{"compound": "FeIr3", "space_group": "I4/mmm", "method": "r²SCAN", "mean atomic volume [Å³ per atom]": 13.8}